DFT results

ordered Ta0.5Nb0.5Ge2 in C2/m, (100) slab, 8.5 Å thin film by r2SCAN+SOC → density of states within about 0.2 eV of the Fermi level 0.400 states/eV per atom
HfZr2Se3Te3 in Cm by r2SCAN+SOC → calculated band gap 0.0 eV
HHgOF in P212121, Cd substituting for Hg, 1 in 8 by rev-vdW-DF2 (remark: doubtful: it includes the strain energy of another functional's geometry) → substitution energy -2.1 eV
inverse Heusler Fe2CoAl, (110) slab, 6.0 Å thin film by DFT-PBEsol → surface energy 2.6 J/m²